{"compound": "dissociation of adsorbed CH3NH into CH3N* and H* on Si-terminated t-MoSi2(112) (tetragonal)", "method": "harmonic transition-state theory on RPBE//rev-vdW-DF2", "log10 of the forward rate constant in s⁻¹ at 200 °C": -6.3, "log10 of the forward rate constant in s⁻¹ at 300 °C": -3.1, "log10 of the forward rate constant in s⁻¹ at 400 °C": -0.9, "log10 of the reverse rate constant in s⁻¹ at 300 °C, per site at unit coverages": -1.1}
{"compound": "tetragonal perovskite barium titanate", "system": "Zn interstitial (Zn_i)", "method": "DD-RSH-CAM", "remark": "the perfect host is probably unstable at 0 K; a lower state may be missing; a further charge may be stable; this method missed its lab check", "highest stable charge q [e]": 2, "lowest stable charge state [e]": 0.00}